Simulation summary

* amorphous In-Zn oxide (In:Zn = 1:5), random O atom, defect-free: LAK with a full core hole on r2SCAN geometries (remark: such values missed their lab check; a learned potential made the glass) mean O K-edge absorption centroid energy of the 6 O atoms bonded to 2 In and 2 Zn (window 528–548 eV, broadening 1 eV, energy scale calibrated to the measured peak of ZnO) 538.54 eV, mean O K-edge absorption centroid energy of the 4 O atoms bonded to 1 In and 2 Zn (window 528–548 eV, broadening 1 eV, energy scale calibrated to the measured peak of ZnO) 538.33 eV, mean O K-edge absorption centroid energy of the 20 O atoms bonded to 1 In and 3 Zn (window 528–548 eV, broadening 1 eV, energy scale calibrated to the measured peak of ZnO) 538.59 eV, center of gravity of the O K-edge absorption from 528 to 548 eV (mean of the 16 sites coordinated to 4 Zn, 1 eV broadening, energy scale calibrated to the measured ZnO peak) 538.50 eV
* hafnium carbide (space group Fm-3m, No. 225), Mn diffusion by exchange with a vacancy, occupying the Hf lattice site, associated with a missing Hf atom: DFT-r2SCAN q_Bader(Mn) at the transition state 0.93 e, Mn magnetic moment at the saddle point 2.63 μ_B, defect relaxation volume in the saddle-point configuration 5.5 Å³, minimum Mn-C distance at the transition state 1.86 Å
* thermal ALD of TiSi₂ on Si-terminated C54-TiSi₂(111) using a Ti(C₆H₆)₂/SiH₄/H₂ pulse sequence, doses: 10 Pa for 2 s then 100 Pa for 10 s then 100 Pa for 10 s, with 5 s purges: a mean-field microkinetic model on r2SCAN+rVV10//rev-vdW-DF2 (worse than guessing on published processes) (remark: this model missed its lab check; the model has no sink for the precursor's carbon, so any that stays limits growth; saturation is unsure, as dense layers rebuild the surface; self-limited growth, with solid SiC favoured) net growth per cycle (GPC) of Ti at 400 °C 0.65 atoms/nm²
* a 5-atom In cluster on monolayer MoTe2, unreacted with the surface: DFT-PBEsol (remark: the same calculation in r2SCAN+rVV10 missed its lab check; the program warned about an electronic state) energy change on going from the flat-lying to the heaped or upright form -0.02 eV
* extra O atom at an interstitial site near the amorphous Al₂O₃/amorphous In₃GaZn₂O₈ interface, 6.2 Å into amorphous In₃GaZn₂O₈ from interface 2, bonded to 1 In + 2 O at charge +2 and to 2 In + 1 Zn at charge -2: HISS (remark: one site in one model; the defect moves or rebonds away from this site; its depth differs with its charge; the same calculation in HSE06 missed its lab check) spacing of the (q/q−1) and (q+1/q) charge transition levels, U_eff = ε(q/q−1) − ε(q+1/q), at q = 0 1.00 eV
* alpha-quartz silica (space group P3₂21, No. 154), vacancy-C pair (VO–CO), total spin moment of 1 μB in the +1 charge state and 2 μB in the 0 charge state: DD-r2SCAN (remark: the spin is unsure) generalised configuration coordinate offset ΔQ between the +1 and 0 charge states 3.74 amu^½ Å, maximum atomic displacement between charge states +1 and 0 0.59 Å
* initially bare cubic TaN(100), then modified (added Cl: 7.8 per nm²), recoil ejection of Cl from the surface, kick along the outward normal to the Cl atom, which has 1 Cl-Ta bond to the surface and is outermost, 0.77 nm² cell at 0 K, one trajectory after a recoil of 4.227 eV: r2SCAN molecular dynamics vertical rise Δz of Cl at 13.02 fs 0.59 Å, vertical rise Δz of Cl at 24.98 fs 1.03 Å, vertical rise Δz of Cl at 41.73 fs 1.52 Å, vertical rise Δz of Cl at 64.18 fs 2.03 Å, vertical rise Δz of Cl at 89.45 fs 2.52 Å
* additional N atom in a-Ru₇₂B₂₈, single cell, most stable site, neighbours Ru 1.98, 1.99, 2.02, 2.03, 2.05 Å: DFT-r2SCAN (remark: a most stable site has a host atom moved to another place, and a lower one may have been missed; a learned potential made the glass) ν_min of the three N modes (host fixed) 492 1/cm, frequency of the second-lowest of the three nitrogen vibrational modes with the host held fixed 551 1/cm, vibration frequency of the stiffest of the three nitrogen modes in a static host 632 1/cm